the gas-phase reaction RuBr4 → RuBr3 + Br was studied in a collision-limit estimate on ωB97M-V//PBE0-D3(BJ) (remark: not checked against measurements; unsure, as CCSD(T) disagrees), where its log10(k∞,max/s⁻¹) at 200 °C equals -1.7, its log10(k∞,max/s⁻¹) at 300 °C equals 1.8 and its log10(k∞,max/s⁻¹) at 400 °C equals 4.3.
the gas-phase reaction Ni(CO)3(NCMe) → Ni(CO)2(NCMe) + CO (NCMe: acetonitrile) was studied in a collision-limit estimate on PBE0-D3(BJ) (remark: not checked against measurements), where its log10(k∞,max/s⁻¹) at 200 °C equals 7.1, its log10(k∞,max/s⁻¹) at 300 °C equals 9.1 and its log10(k∞,max/s⁻¹) at 400 °C equals 10.4.